Q: What does PET-OMat-S (machine-learned potential) give for WTiC (space group Pna21)?
A: The formation energy is -0.5 eV/atom.

Q: What does PBE give for Co2Cu3 (space group R-3m) (remark: doubtful: it includes the strain energy of another functional's geometry)?
A: The formation energy is 0.1 eV/atom.

Q: What does r2SCAN+SOC give for HgZnS₂ (space group P6₃mc)?
A: The formation energy is -0.6 eV/atom.

Q: What does PBE+U give for Gd₂Au₆Tl₃ (space group R-3c)?
A: The formation energy is -0.3 eV/atom.

Task: estimate the MACE-MPA-0 (machine-learned potential) result for Mg₂CdZn₂O₅ (space group R3m).
Answer: formation energy -1.9 eV/atom

In experiments on GeSb2Te4 (phase not stated), the formation enthalpy is -92 kJ/mol.
Q: What does rev-vdW-DF2 give for GST-124 (GeSb₂Te₄) (space group I-4m2)?
A: The formation energy is 0.0 eV/atom.

Q: What does PET-OMat-S (machine-learned potential) give for TiNbMo₂ (space group Imm2)?
A: The formation energy is -0.1 eV/atom.

Task: estimate the r2SCAN+rVV10 result for FeBi₂SnO₆ (space group Cm) (remark: not the ground state; doubtful: it includes the strain energy of another functional's geometry).
Answer: formation energy -1.4 eV/atom

Task: estimate the MACE-MPA-0 (machine-learned potential) result for PdCo₂B (space group Pnma).
Answer: formation energy -0.1 eV/atom

Q: What does r²SCAN give for Ge₄S₃SeTe₄ (space group P3m1) (remark: doubtful: it includes the strain energy of another functional's geometry)?
A: The formation energy is 0.0 eV/atom.

Q: What does PBEsol give for Mo4Al2CO (space group P-3m1)?
A: The formation energy is -0.3 eV/atom.

Task: estimate the PBE result for FeMgO₂ (space group C2/m) (remark: not the ground state; doubtful: it includes the strain energy of another functional's geometry).
Answer: formation energy -1.7 eV/atom

Q: What does PET-OMat-S (machine-learned potential) give for PdCoSi4 (space group P4/mmm)?
A: The formation energy is -0.4 eV/atom.

Task: estimate the MACE-MPA-0 (machine-learned potential) result for Hf₃Si₃N₈ (space group Imm2).
Answer: formation energy -1.1 eV/atom

Q: What does PBE give for EuZnAlP₂ (space group P2/m)?
A: The formation energy is -0.7 eV/atom.

Experimentally, Ta2O5 (β, orthorhombic) has a formation enthalpy of -2047.3 kJ/mol.
Task: estimate the PBE result for ditantalum pentoxide (Ta₂O₅) (space group Pmmn).
Answer: formation energy -2.9 eV/atom